Calculations on layered perovskite Sr4Ti3O10 (Ruddlesden-Popper type) with Pb occupying 1 of the Sr sites in every 2 formula units (stress-relaxed, space-group P1, aristotype Ruddlesden-Popper axes labelled so that a ≤ b) with LDA (remark: the same calculation in PBEsol on the r2SCAN+rVV10 structure missed its lab check) yield an electronic dielectric constant along a of 6.13, an ε_∞ along b of 6.09 and a high-frequency relative permittivity parallel to the c axis of 5.88.
Calculations on perovskite BaTiO3 with 2 La for Ba and 2 Ga for Ti in 8 formula units (one quasi-random cell, stress-free, space group Cm, pseudocubic axes a ≤ b ≤ c) with GGA-PBEsol (remark: the same calculation in PBEsol on the r2SCAN+rVV10 structure missed its lab check) yield an electronic dielectric constant along a of 6.01, an ε_∞ along b of 5.89 and a high-frequency relative permittivity parallel to the c axis of 5.89.
Calculations on perovskite SrTiO3 with 2 Na for Sr and 1 O vacancy in 8 formula units (lowest arrangement found, stress-free, space group P1, pseudocubic axes a ≤ b ≤ c) with PBEsol on r²SCAN+rVV10 geometries (remark: this method missed its lab check; its symmetry isn't settled) yield an electronic dielectric constant along a of 6.11, an ε_∞ along b of 6.02 and a high-frequency relative permittivity parallel to the c axis of 5.70.
With LDA, we obtain for the Ruddlesden-Popper phase Sr5Ti4O13 with 1 La-for-Sr and 1 Al-for-Ti substitutions per 2 formula units (most stable configuration found, zero-stress relaxation, SG C2, axes a ≤ b as in the ideal Ruddlesden-Popper cell) (remark: the same calculation in PBEsol on the r2SCAN+rVV10 structure missed its lab check; its symmetry isn't settled) an electronic dielectric constant along a of 5.64, an ε_∞ along b of 5.59 and a high-frequency relative permittivity parallel to the c axis of 5.44.
With PBEsol on r²SCAN+rVV10 geometries, we obtain for rutile-structured TiO2 with O-site S substitution (1 in 16 f.u.) (stress-free, space group Fmm2, the ideal rutile cell's axes a ≤ b) (remark: this method missed its lab check; the rutile cell can't hold a distortion that may lower it) an electronic dielectric constant along a of 7.41, an ε_∞ along b of 7.41 and a high-frequency relative permittivity parallel to the c axis of 9.24.
With GGA-PBEsol, we obtain for aluminum-substituted rock-salt MgO with 2 Mg vacancies, 4 Al for Mg per 16 formula units (lowest-energy config. found, stress = 0, SG C2/m, pseudocubic a ≤ b ≤ c) (remark: the same calculation in PBEsol on the r2SCAN+rVV10 structure missed its lab check) an electronic dielectric constant along a of 3.15, an ε_∞ along b of 3.10 and a high-frequency relative permittivity parallel to the c axis of 3.11.